Calculated properties

compound; symmetry; case; functional; chemical ordering energy from an ML potential on its own optimized structures, without DFT reoptimization [meV/atom]
Hf3Zr3ReBi2; P-62m; pair: Hf Zr; a learned potential, in random cells that it relaxed and DFT didn't; 30